DFT-LDA predicts that V₃S₃SeTe₂ in No. 8 has a net spin moment of 0.0 μ_B/atom.
vdW-DF gives CoNi3Fe2 in P2/m a net spin moment of 1.5 μ_B/atom.
PBEsol0 predicts that Ni₂GeO₄ in No. 227 has a net spin moment of 0.6 μ_B/atom.
SCAN+rVV10 gives Heusler Zr₂TiAl a net spin moment of 0.6 μ_B/atom.
TM gives CoNi₇ in No. 225 (in the CoIr₇ lattice) a net spin moment of 0.9 μ_B/atom.
hybrid DFT (HSE06) gives MnCu₅ in No. 65 a net spin moment of 0.8 μ_B/atom.
optPBE-vdW gives BaCrNiAs₂ in No. 119 (at 4 GPa) a net spin moment of 0.4 μ_B/atom.
AM05 gives ZrWCoSi₂ in No. 119 (biaxial ε_∥ = +3%, (110) plane) a net spin moment of 0.3 μ_B/atom.
r2SCAN+rVV10 gives L21 TaCo₂Al (ε_biax = -2.25% in the (001) plane, all other strains zero) a net spin moment of 0.5 μ_B/atom. Measurements on unstrained TaCo2Al (L2_1, Fm-3m) find a saturation moment per atom of 0.375 μB.
DFT-LDA gives MnGaO₃ in No. 194 a net spin moment of 0.8 μ_B/atom.
DFT (r2SCAN) predicts that Pd2Ni in I4/mmm (+3% uniaxial strain along [001]) has a net spin moment of 0.5 μ_B/atom.
DFT (r2SCAN) gives MnAl in No. 221 (biaxial ε_∥ = +2%, (111) plane) a net spin moment of 1.7 μ_B/atom.
DFT (r2SCAN) predicts that Fe4Pd3Pt in C222 has a net spin moment of 1.8 μ_B/atom.
DFT (r2SCAN) gives VPd₂Pt in No. 123 (biaxial ε_∥ = -0.8%, (100) plane) a net spin moment of 0.3 μ_B/atom.
HLE17 predicts that Y₃Co₂Ga in No. 123 (remark: doubtful) has a net spin moment of 0.2 μ_B/atom.
AM05 gives VFeCoSn in No. 216 a net spin moment of 0.5 μ_B/atom.